First-principles data

Q: What does r²SCAN give for cadmium at the zinc position (CdZn) in Pd$_{9}$Cu$_{2}$Zn [P4/mmm, #123] (1/4 substitution)?
A: The substitution energy is 0.3 eV.

Q: What does HSE06 give for G-phase Ti$_{6}$Co$_{7}$Al$_{16}$?
A: The density of states within about 0.4 eV of the Fermi level is 0.533 states/eV per atom.

Task: estimate the r²SCAN+rVV10 result for a neutral tungsten vacancy (VW) (site 2 of 3) in TaW$_{6}$Mo [Cmmm, #65] (32-atom simulation cell).
Answer: density of states within about 0.4 eV of the Fermi level 0.444 states/eV per atom

Q: What does HSE06 give for Rh$_{4}$NiSi$_{2}$ [R$\bar{3}$m, #166]?
A: The density of states within about 0.4 eV of the Fermi level is 0.505 states/eV per atom.

Task: estimate the HSE06 result for Ga$_{2}$Al$_{2}$AsSb$_{3}$ [Cm, #8].
Answer: theoretical gap between filled and empty levels 0.184 eV

Q: What does PBEsol give for Mg$_{3}$HfTiMnN$_{6}$ [C2, #5]?
A: The longitudinal speed of sound in a polycrystal is 8.137 km/s, the transverse speed of sound in a polycrystal is 4.939 km/s and the elastic Debye temperature is 756.2 K.

Q: What does r²SCAN+rVV10 give for manganese at the iron position (MnFe) in LiMgFeO$_{3}$ [C2, #5] (1/8 substitution)?
A: The net spin moment of the cell is 1 μB and the largest spin moment on one atom is 3.992 μB.

Task: estimate the HSE03 result for a (100)-oriented YNiGe$_{2}$ surface [Cmcm, #63] (d$_{slab}$ = 4.0 Å) (remark: doubtful: it includes the strain energy of another functional's geometry).
Answer: surface energy 1.3 J/m2

Q: What does r²SCAN+SOC give for W7Mo [Im-3m]?
A: The density of states within about 0.4 eV of the Fermi level is 0.417 states/eV per atom.

Q: What does r²SCAN give for antimony at the sulfur position (SbS) in Cu$_{2}$InBS$_{4}$ [I$\bar{4}$, #82] (1/20 substitution)?
A: The lattice constant a is 5.256 Å, the lattice constant c is 10.33 Å, the mean distance from the doped site to its nearest neighbour is 2.257 Å and the change in volume per atom is 2.152 %.

Task: estimate the HSE06 result for a (110)-oriented orthorhombic Cd$_{2}$SnO$_{4}$ surface (d$_{slab}$ = 9.7 Å).
Answer: electron affinity 4.4 eV

Task: estimate the BEEF-vdW result for a (101)-oriented Ti$_{4}$FeRh surface [P4/mmm, #123] (d$_{slab}$ = 5.7 Å).
Answer: work function 3.4 eV

Task: estimate the SevenNet-l3i5 (machine-learned potential) result for MnCoPd$_{2}$Ni$_{8}$ [P$\bar{1}$, #2].
Answer: bulk modulus 168 GPa

Task: estimate the r²SCAN result for the hexagonal BiK2Rb(11-20) surface [P-6m2] (film 15.4 angstroms in thickness).
Answer: mean distance to the nearest neighbour 3.600 Å, distance between the film's outermost nuclei 12.87 Å and shortest distance between two atoms 3.408 Å

Q: What does AM05 give for Ir substituting for Si (site 2 of 3) in 6H-SiC [P63mc] (1 in 24) (remark: doubtful: the moment doesn't fit the electron count, so bands are partly filled on this k-mesh)?
A: The net spin moment of the cell is 0.500 μB and the largest spin moment on one atom is 0.186 μB.

Q: What does HSE06 give for Mg$_{2}$Ge$_{2}$PAs$_{3}$ [C2, #5]?
A: The theoretical widest gap near the Fermi level is 1.799 eV and the theoretical gap between filled and empty levels is 1.799 eV.

Q: What does r²SCAN give for La$_{3}$AgAu [Cmcm, #63]?
A: The density of states within about 0.4 eV of the Fermi level is 1.042 states/eV per atom, the shear modulus (Hill average) is 18.00 GPa, the Young's modulus (Hill average) is 46.72 GPa, the energy of mixing from La3Au2 and La3Ag2 in the I4/mmm structure is -1.081 meV/atom, the Poisson's ratio (Hill average) is 0.298 and the longitudinal speed of sound in a polycrystal is 2.758 km/s.

Q: What does r²SCAN+D3(BJ) give for Mg$_{5}$Rh$_{6}$Sn [Cmmm, #65]?
A: The energy of formation is -0.6 eV/atom.

Task: estimate the SevenNet-0+D3(BJ) (machine-learned potential) result for Ga$_{4}$AlBAs$_{4}$Sb$_{2}$ [Cm, #8].
Answer: bulk modulus 68 GPa

Task: estimate the MS-B86bl result for a (010)-oriented Au$_{2}$Ag$_{3}$ surface [Immm, #71] (d$_{slab}$ = 4.1 Å).
Answer: density of states within about 0.2 eV of the Fermi level 0.334 states/eV per atom

Q: What does LDA give for RuRhNi$_{2}$Cu$_{8}$ [I4/mmm, #139] (remark: doubtful: it includes the strain energy of another functional's geometry)?
A: The energy of formation is 0.1 eV/atom.

Task: estimate the rVV10 result for a neutral Se vacancy (site 2 of 7) in NbW3SSe7 [Pm] (24-atom cell, from the pure elements).
Answer: defect formation energy 3.0 eV

Task: estimate the PBEsol result for Ta$_{3}$VCr$_{2}$Co$_{2}$ [I4mm, #107].
Answer: transverse speed of sound in a polycrystal 2.339 km/s and elastic Debye temperature 329.8 K

Q: What does HSE06 give for a (001)-oriented film of Hf$_{2}$IrPd (ca. 9 Å thick, in the ordered crystal's own setting)?
A: The work function is 4.1 eV.

Task: estimate the HSE12s result for palladium at the nickel position (PdNi) in SrNi$_{2}$Ge [P6$_{3}$/mmc, #194] (1/16 substitution).
Answer: density of states within about 0.4 eV of the Fermi level 0.436 states/eV per atom

Task: estimate the HISS result for Ir$_{4}$Co$_{5}$ [I4/mmm, #139].
Answer: net moment 1.2 μB/atom

Task: estimate the HSE06 result for a (100)-oriented Zr$_{2}$Co$_{2}$Sn surface [P4/mbm, #127] (d$_{slab}$ = 10.6 Å).
Answer: work function 3.3 eV

Q: What does r²SCAN give for a neutral S vacancy in AuAlS2 [R-3m] (64-atom cell, from the pure elements)?
A: The defect formation energy is 2.2 eV.

Q: What does r²SCAN give for RbNbCl$_{6}$ [R$\bar{3}$, #148] (remark: doubtful)?
A: The hole mass (harmonic mean over directions) is 2.525 m_e.

Task: estimate the TM result for a neutral platinum vacancy (VPt) (site 3 of 3) in Y$_{2}$Pt$_{4}$InGa$_{3}$ [P$\bar{4}$m2, #115] (pure-element reservoirs, 30-atom supercell) (remark: doubtful: it includes the strain energy of another functional's geometry).
Answer: defect formation energy 1.7 eV

Q: What does r²SCAN+SOC give for Sr2PdGe2 [C2/m] (remark: doubtful: it includes the strain energy of another functional's geometry)?
A: The energy of formation is -0.7 eV/atom.

Task: estimate the r²SCAN+rVV10 result for Cu$_{2}$CdGeS$_{3}$Se [Cm, #8].
Answer: mean electron mass 0.11 m_e